{"formula": "SiO2 glass", "case": "one CH4 molecule, at one cell's bottleneck, in a ring of 9 Si and 9 O atoms, centred 2.59 Å from the nearest atom of the undisturbed glass, closest contact H to O 2.31 Å", "xc": "r2SCAN+rVV10", "remark": "a learned potential made the glass", "hopping distance for the barrier crossing [Å]": 3.6, "largest shift in position of a glass atom from before to after the hop [Å]": 0.2, "barrier height of that single hop above the higher of its two minima, at coarser numerical settings [eV]": 0.16, "energy barrier for that single jump from its lower-energy side at coarser settings [eV]": 0.45}
{"formula": "P-doped amorphous SiO2 (PSG) with eight Si atoms for every P atom (simulation cell Si32P4O74)", "case": "one Cl2 molecule, at one cell's bottleneck, centred 1.71 Å from the nearest atom of the undisturbed glass, closest contact Cl to O 2.73 Å", "xc": "r2SCAN+rVV10", "remark": "the glass is a bond-switching model; the gas only turns or shifts at the saddle", "hopping distance for the barrier crossing [Å]": 0.7, "largest shift in position of a glass atom from before to after the hop [Å]": 2.5, "barrier height of that single hop above the higher of its two minima, at coarser numerical settings [eV]": 0.41, "energy barrier for that single jump from its lower-energy side at coarser settings [eV]": 0.56}
{"formula": "Si36O75H6 model of amorphous SiO2 with a 1:6 OH-to-Si ratio", "case": "one H2 molecule, at one cell's bottleneck, in a ring of 9 Si and 9 O atoms, centred 1.75 Å from the nearest atom of the undisturbed glass, closest contact H to H 2.06 Å", "xc": "r2SCAN+rVV10", "remark": "the glass is a bond-switching model", "hopping distance for the barrier crossing [Å]": 5.0, "largest shift in position of a glass atom from before to after the hop [Å]": 0.1, "barrier height of that single hop above the higher of its two minima, at coarser numerical settings [eV]": 0.27, "energy barrier for that single jump from its lower-energy side at coarser settings [eV]": 0.42}
{"formula": "OSG (SiCOH) with one methyl group per three Si atoms (modeled as Si30C10O55H30)", "case": "one He atom, at one cell's bottleneck, in a ring of 13 Si and 13 O atoms, centred 1.6 Å from the nearest atom of the undisturbed glass, closest contact He to H 2.15 Å", "xc": "r2SCAN+rVV10", "remark": "the glass is a bond-switching model", "hopping distance for the barrier crossing [Å]": 5.1, "largest shift in position of a glass atom from before to after the hop [Å]": 0.1, "barrier height of that single hop above the higher of its two minima, at coarser numerical settings [eV]": 0.16, "energy barrier for that single jump from its lower-energy side at coarser settings [eV]": 0.20}
{"formula": "BPSG (Si28B6P4O75 model, Si:B:P = 14:3:2)", "case": "one triplet O2 molecule, at one cell's bottleneck, in a ring of 4 Si, 1 B, 2 P and 7 O atoms, centred 1.82 Å from the nearest atom of the undisturbed glass, closest contact O to O 2.43 Å", "xc": "r2SCAN+rVV10", "remark": "the glass is a bond-switching model; the search can miss sites where the gas takes an electron or reacts", "hopping distance for the barrier crossing [Å]": 5.2, "largest shift in position of a glass atom from before to after the hop [Å]": 0.5, "barrier height of that single hop above the higher of its two minima, at coarser numerical settings [eV]": 0.59, "energy barrier for that single jump from its lower-energy side at coarser settings [eV]": 0.95}
{"formula": "HfO2 glass", "case": "one H2 molecule, at one cell's bottleneck, in a ring of 5 Hf and 5 O atoms, centred 0.88 Å from the nearest atom of the undisturbed glass, closest contact H to O 1.74 Å", "xc": "r2SCAN+rVV10", "remark": "a learned potential made the glass; bonds of the glass change; for the intact gas, which may also react with the glass", "hopping distance for the barrier crossing [Å]": 4.3, "largest shift in position of a glass atom from before to after the hop [Å]": 0.2, "barrier height of that single hop above the higher of its two minima, at coarser numerical settings [eV]": 0.53, "energy barrier for that single jump from its lower-energy side at coarser settings [eV]": 0.55}
{"formula": "organosilicate glass (SiCOH) with one methyl group to each Si (modelled as Si22C22O33H66)", "case": "one HCl molecule, at one cell's bottleneck, centred 1.96 Å from the nearest atom of the undisturbed glass, closest contact H to O 1.68 Å", "xc": "r2SCAN+rVV10", "remark": "the glass is a bond-switching model; one of the path's saddles is unconfirmed, so the barrier may be too low; a lower path may be missing", "hopping distance for the barrier crossing [Å]": 1.8, "largest shift in position of a glass atom from before to after the hop [Å]": 2.4, "barrier height of that single hop above the higher of its two minima, at coarser numerical settings [eV]": 0.05, "energy barrier for that single jump from its lower-energy side at coarser settings [eV]": 0.16}
{"formula": "H-free amorphous silicon oxycarbide with 9 at.% C (Si42C10O64 model)", "case": "one He atom, at one cell's bottleneck, in a ring of 9 Si and 9 O atoms, centred 2.43 Å from the nearest atom of the undisturbed glass, closest contact He to O 2.46 Å", "xc": "r2SCAN+rVV10", "remark": "the glass is a bond-switching model", "hopping distance for the barrier crossing [Å]": 4.6, "largest shift in position of a glass atom from before to after the hop [Å]": 0.0, "barrier height of that single hop above the higher of its two minima, at coarser numerical settings [eV]": 0.09, "energy barrier for that single jump from its lower-energy side at coarser settings [eV]": 0.11}
{"formula": "bridged organosilica glass (SiCOH) with 25% CH2 and 75% O bridges (simulated as Si32C16O48H32)", "case": "one Cl2 molecule, at one cell's bottleneck, in a ring of 8 Si, 1 C and 7 O atoms, centred 1.9 Å from the nearest atom of the undisturbed glass, closest contact Cl to H 2.37 Å", "xc": "r2SCAN+rVV10", "remark": "the glass is a bond-switching model; for the intact gas, which may also react with the glass; one of the path's saddles is unconfirmed, so the barrier may be too low", "hopping distance for the barrier crossing [Å]": 2.5, "largest shift in position of a glass atom from before to after the hop [Å]": 1.0, "barrier height of that single hop above the higher of its two minima, at coarser numerical settings [eV]": 0.01, "energy barrier for that single jump from its lower-energy side at coarser settings [eV]": 0.98}
{"formula": "H-containing amorphous SiBCN (8 at.% H, simulated as Si28B24N54C8H10)", "case": "one Ar atom, at one cell's bottleneck, in a ring of 3 Si, 4 B, 1 C and 6 N atoms, centred 1.37 Å from the nearest atom of the undisturbed glass, closest contact Ar to H 2.17 Å", "xc": "r2SCAN+rVV10", "remark": "the glass is a bond-switching model", "hopping distance for the barrier crossing [Å]": 11, "largest shift in position of a glass atom from before to after the hop [Å]": 0.0, "barrier height of that single hop above the higher of its two minima, at coarser numerical settings [eV]": 2.75, "energy barrier for that single jump from its lower-energy side at coarser settings [eV]": 2.76}
{"formula": "H-containing amorphous SiOCN (11 at.% H, simulated as Si40O40N18C10H14)", "case": "one HCl molecule, at one cell's bottleneck, in a ring of 7 Si, 2 N and 5 O atoms, centred 1.75 Å from the nearest atom of the undisturbed glass, closest contact H to O 1.84 Å", "xc": "r2SCAN+rVV10", "remark": "the glass is a bond-switching model; for the intact gas, which may also react with the glass", "hopping distance for the barrier crossing [Å]": 7.0, "largest shift in position of a glass atom from before to after the hop [Å]": 0.3, "barrier height of that single hop above the higher of its two minima, at coarser numerical settings [eV]": 3.09, "energy barrier for that single jump from its lower-energy side at coarser settings [eV]": 3.15}
{"formula": "HfSiO4 glass", "case": "one H2O molecule, at one cell's bottleneck, centred 1.93 Å from the nearest atom of the undisturbed glass, closest contact H to O 1.71 Å", "xc": "r2SCAN+rVV10", "remark": "a learned potential made the glass; for the intact gas, which may also react with the glass; the gas only turns or shifts at the saddle; the barrier is only a lower bound for its path", "hopping distance for the barrier crossing [Å]": 0.4, "largest shift in position of a glass atom from before to after the hop [Å]": 0.2, "barrier height of that single hop above the higher of its two minima, at coarser numerical settings [eV]": 1.91, "energy barrier for that single jump from its lower-energy side at coarser settings [eV]": 1.93}
{"formula": "hydrogenated amorphous silicon carbon nitride (SiCN:H) with 39 at.% H (model composition Si36N22C28H54)", "case": "one Ar atom, at one cell's bottleneck, in a ring of 12 Si, 5 C and 7 N atoms, centred 1.4 Å from the nearest atom of the undisturbed glass, closest contact Ar to H 2.29 Å", "xc": "r2SCAN+rVV10", "remark": "the glass is a bond-switching model", "hopping distance for the barrier crossing [Å]": 6.8, "largest shift in position of a glass atom from before to after the hop [Å]": 0.3, "barrier height of that single hop above the higher of its two minima, at coarser numerical settings [eV]": 1.80, "energy barrier for that single jump from its lower-energy side at coarser settings [eV]": 2.00}
{"formula": "a-Si:H with 10 at.% H (H12Si108 model)", "case": "one Ne atom, at one cell's bottleneck, in a ring of 11 Si atoms, centred 1.47 Å from the nearest atom of the undisturbed glass, closest contact Ne to H 2.11 Å", "xc": "r2SCAN+rVV10", "remark": "a learned potential made the glass; the top is approximate, as no saddle converged", "hopping distance for the barrier crossing [Å]": 6.1, "largest shift in position of a glass atom from before to after the hop [Å]": 0.5, "barrier height of that single hop above the higher of its two minima, at coarser numerical settings [eV]": 0.76, "energy barrier for that single jump from its lower-energy side at coarser settings [eV]": 1.29}
{"formula": "fluorosilicate glass (SiOF) with 7% F (modelled as Si36F8O68)", "case": "one Xe atom, at one cell's bottleneck, in a ring of 10 Si and 10 O atoms, centred 1.17 Å from the nearest atom of the undisturbed glass, closest contact Xe to F 2.80 Å", "xc": "r2SCAN+rVV10", "remark": "the glass is a bond-switching model", "hopping distance for the barrier crossing [Å]": 5.4, "largest shift in position of a glass atom from before to after the hop [Å]": 0.4, "barrier height of that single hop above the higher of its two minima, at coarser numerical settings [eV]": 1.57, "energy barrier for that single jump from its lower-energy side at coarser settings [eV]": 1.79}
{"formula": "Nb2O5 glass", "case": "one H2 molecule, at one cell's bottleneck, in a ring of 6 Nb and 6 O atoms, centred 2.03 Å from the nearest atom of the undisturbed glass, closest contact H to O 2.04 Å", "xc": "r2SCAN+rVV10", "remark": "a learned potential made the glass", "hopping distance for the barrier crossing [Å]": 5.3, "largest shift in position of a glass atom from before to after the hop [Å]": 0.3, "barrier height of that single hop above the higher of its two minima, at coarser numerical settings [eV]": 0.16, "energy barrier for that single jump from its lower-energy side at coarser settings [eV]": 0.87}
{"formula": "hydrogenated amorphous silicon carbon nitride (SiCN:H) with 21 at.% H (model composition Si46N32C26H28)", "case": "one NH3 molecule, at one cell's bottleneck, in a ring of 9 Si, 4 C and 5 N atoms, centred 1.39 Å from the nearest atom of the undisturbed glass, closest contact H to H 1.69 Å", "xc": "r2SCAN+rVV10", "remark": "the glass is a bond-switching model; for the intact gas, which may also react with the glass", "hopping distance for the barrier crossing [Å]": 5.2, "largest shift in position of a glass atom from before to after the hop [Å]": 0.8, "barrier height of that single hop above the higher of its two minima, at coarser numerical settings [eV]": 1.56, "energy barrier for that single jump from its lower-energy side at coarser settings [eV]": 2.31}
{"formula": "amorphous sp²-bonded BN", "case": "one Xe atom, at one cell's bottleneck, in a ring of 9 B and 9 N atoms, centred 1.52 Å from the nearest atom of the undisturbed glass, closest contact Xe to B 2.63 Å", "xc": "r2SCAN+rVV10", "remark": "the glass is a bond-switching model; bonds of the glass change", "hopping distance for the barrier crossing [Å]": 8.1, "largest shift in position of a glass atom from before to after the hop [Å]": 0.3, "barrier height of that single hop above the higher of its two minima, at coarser numerical settings [eV]": 2.69, "energy barrier for that single jump from its lower-energy side at coarser settings [eV]": 3.86}
{"formula": "C96H54 model of a-C:H at 36 at% H", "case": "one CO2 molecule, at one cell's bottleneck, centred 1.74 Å from the nearest atom of the undisturbed glass, closest contact C to H 1.78 Å", "xc": "r2SCAN+rVV10", "remark": "the glass is a bond-switching model; for the intact gas, which may also react with the glass", "hopping distance for the barrier crossing [Å]": 10.3, "largest shift in position of a glass atom from before to after the hop [Å]": 0.0, "barrier height of that single hop above the higher of its two minima, at coarser numerical settings [eV]": 2.59, "energy barrier for that single jump from its lower-energy side at coarser settings [eV]": 2.59}
{"formula": "amorphous TiO2", "case": "one H2 molecule, at one cell's bottleneck, in a ring of 5 Ti and 5 O atoms, centred 1.67 Å from the nearest atom of the undisturbed glass, closest contact H to O 2.03 Å", "xc": "r2SCAN+rVV10", "remark": "a learned potential made the glass; for the intact gas, which may also react with the glass", "hopping distance for the barrier crossing [Å]": 5.3, "largest shift in position of a glass atom from before to after the hop [Å]": 0.1, "barrier height of that single hop above the higher of its two minima, at coarser numerical settings [eV]": 0.85, "energy barrier for that single jump from its lower-energy side at coarser settings [eV]": 1.23}
{"formula": "Si2N2O glass", "case": "one triplet O2 molecule, at one cell's bottleneck, in a ring of 5 Si, 4 N and 1 O atoms, centred 1.9 Å from the nearest atom of the undisturbed glass, closest contact O to O 2.20 Å", "xc": "r2SCAN+rVV10", "remark": "a learned potential made the glass; the search can miss sites where the gas takes an electron or reacts; for the intact gas, which may also react with the glass; the gas is partly an ion, which semilocal DFT favours", "hopping distance for the barrier crossing [Å]": 6.1, "largest shift in position of a glass atom from before to after the hop [Å]": 0.2, "barrier height of that single hop above the higher of its two minima, at coarser numerical settings [eV]": 2.66, "energy barrier for that single jump from its lower-energy side at coarser settings [eV]": 3.63}
{"formula": "porous organosilicate glass (SiCOH) with two methyl groups to three Si (modelled as Si27C18O45H54)", "case": "one HCl molecule, at one cell's bottleneck, centred 2.37 Å from the nearest atom of the undisturbed glass, closest contact H to H 2.27 Å", "xc": "r2SCAN+rVV10", "remark": "the glass is a bond-switching model; a lower path may be missing", "hopping distance for the barrier crossing [Å]": 2.4, "largest shift in position of a glass atom from before to after the hop [Å]": 0.6, "barrier height of that single hop above the higher of its two minima, at coarser numerical settings [eV]": 0.10, "energy barrier for that single jump from its lower-energy side at coarser settings [eV]": 0.13}
{"formula": "amorphous SiOₓ with x = 1.75 (modelled as Si40O70)", "case": "one Ar atom, at one cell's bottleneck, in a ring of 7 Si and 7 O atoms, centred 1.96 Å from the nearest atom of the undisturbed glass, closest contact Ar to O 2.60 Å", "xc": "r2SCAN+rVV10", "remark": "the glass is a bond-switching model", "hopping distance for the barrier crossing [Å]": 9.0, "largest shift in position of a glass atom from before to after the hop [Å]": 0.0, "barrier height of that single hop above the higher of its two minima, at coarser numerical settings [eV]": 1.39, "energy barrier for that single jump from its lower-energy side at coarser settings [eV]": 1.41}
{"formula": "amorphous SiC:H dielectric whose H atomic fraction is 42% (represented by Si40C44H60)", "case": "one CO molecule, at one cell's bottleneck, centred 1.23 Å from the nearest atom of the undisturbed glass, closest contact C to H 1.87 Å", "xc": "r2SCAN+rVV10", "remark": "the glass is a bond-switching model; for the intact gas, which may also react with the glass", "hopping distance for the barrier crossing [Å]": 4.2, "largest shift in position of a glass atom from before to after the hop [Å]": 1.1, "barrier height of that single hop above the higher of its two minima, at coarser numerical settings [eV]": 0.02, "energy barrier for that single jump from its lower-energy side at coarser settings [eV]": 0.95}